Simulation summary

Sc₆Pd₁₆Al₇ (Fm3̄m, #225)
functional: r²SCAN
modulus of elasticity in shear: 52 GPa
tensile modulus: 138 GPa

PbLa₃Sb₄Se₄S₈ (P1, #1), (100) slab
functional: RPBE
remark: relaxed again to a volume 10% larger than its try's
RPBE-calculated hydrogen adsorption energy ΔE_H*: -0.26 eV

Cs2La4O4Te3 (I4/mmm)
functional: r²SCAN
ΔEf: -2.7 eV per atom

Nd₄CuAl₃O₁₂ (P1̄, #2)
functional: r²SCAN
ΔEf: -3.2 eV per atom

Hg₂Zn₂Ti₉N₈ (P3̄m1, #164)
functional: r²SCAN
magnetic moment: 0.0 μB/atom

NaBrF₄ (I4̄, #82)
functional: r²SCAN
volume per atom: 18 Å^3/atom

Ac₂CoO₄ (I4/mmm, #139)
functional: r²SCAN
magnetic moment: 0.0 μB/atom

RhAsSe (P2₁3, #198), (201) slab
functional: r²SCAN
surface energy γ: 1.4 J/m²

Ti₂₇N₂₈ (P3̄m1, #164)
functional: r²SCAN
volume per atom: 9 Å^3/atom

SrLaCuZnSi2 (P3m1)
functional: r²SCAN
crystal density: 5.04 g cm⁻³
E_hull (compound itself excluded from the hull): 7 meV/atom
cohesive energy Ec: 3.99 eV per atom
density of states at the Fermi level: 0.41 per eV per atom

SrCa2GeS4 (P3m1)
functional: r²SCAN
ΔEf: -1.9 eV per atom

Li₃Ta₈Os₃Ir₅Sn₅Ge₃ (Pmm2, #25), (103) slab
functional: r²SCAN
remark: may be polar
surface energy γ: 2.1 J/m²

Be2Al5Si2As9 (C2221)
functional: HSE06
theoretical minimum direct band gap: 1.86 eV
theoretical band gap with SOC: 1.72 eV
crystal density: 3.86 g cm⁻³
E_hull (compound itself excluded from the hull): 28 meV/atom

W₇Mn₅Zn₂Si₂₂ (P4/mmm, #123)
functional: r²SCAN
modulus of elasticity in shear: 171 GPa
tensile modulus: 401 GPa

In4Hf9N6 (P-6m2)
functional: r²SCAN
B0: 167 GPa

K2B4N5H (Pnma)
functional: r²SCAN
remark: with most of the surface rearranged
mean specific surface energy of the Wulff polyhedron: 0.46 J/m²
proportion of the equilibrium particle surface occupied by the dominant facet type: 46 %
flatness of the Wulff polyhedron: 1.15
elongation of the crystal's equilibrium form: 3.67
Wadell sphericity of the Wulff polyhedron: 0.73
E_f of a 5 nm nanoparticle: -0.938 eV per atom